First-principles data

cotunnite HfO<sub>2</sub> | DFT-PBEsol | a-axis lattice constant: 5.527 Å | b lattice parameter: 3.294 Å | lattice parameter c: 6.453 Å
pyrite-type PdN<sub>2</sub>, tin substitutional on palladium, 1 in 16 | r2SCAN+rVV10 (remark: doubtful) | substitution energy: 0.9 eV
Ti<sub>3</sub>VO<sub>8</sub> (Immm) | hybrid DFT (HSE06) (remark: doubtful: it includes the strain energy of another functional's geometry) | ΔH<sub>f</sub>: -3.1 eV/atom
HfZrTaSe6 (R3), sheet, 1 layer | r2SCAN+D3(BJ) | ΔH<sub>f</sub>: -1.2 eV/atom
CsRbAuP (Amm2), sulfur substitutional on phosphorus (6-fold site), 1 in 8 | DFT-PBEsol (remark: doubtful) | substitution energy: -0.4 eV
BaH<sub>2</sub>TeO<sub>2</sub>F<sub>4</sub>(1 0 0) surface (Pmn2<sub>1</sub>), 12.3 Å film | r2SCAN+D3(BJ)-ATM | CBM depth below vacuum: 1.8 eV
Au<sub>5</sub>Sn (R32), indium substitutional on gold (next to 10 Au and 2 Sn), 1 in 20 | DFT-PBEsol (remark: doubtful) | D(E) averaged from about 0.4 eV below to about 0.4 eV above E<sub>F</sub>: 0.249 states/eV per atom
CsGaH4 (Pnma), neutral Ga vacancy, 48-atom cell, from the pure elements | DFT (r2SCAN) | E<sub>form</sub>: 2.2 eV
ZnO (F-43m), ruthenium substitutional on zinc, 1 in 16 | AM05 (remark: doubtful: the moment doesn't fit the electron count, so bands are partly filled on this k-mesh) | total spin moment per cell: 4.405 μ_B | largest on-site spin moment: 3.210 μ_B
Ti2CF2 (P-3m1), sheet, 2 layers | DFT (r2SCAN) | D(E) averaged from about 0.2 eV below to about 0.2 eV above E<sub>F</sub>: 0.353 states/eV per atom
Ca<sub>3</sub>WN<sub>3</sub> (P6<sub>3</sub>/m) | OFR2 | D(E) averaged from about 0.4 eV below to about 0.4 eV above E<sub>F</sub>: 0.480 states/eV per atom
2H-VSe<sub>2</sub>, free-standing 2D crystal, 1 layer | r2SCAN+D3(BJ)-ATM | energy of cleavage: 0.3 J m-2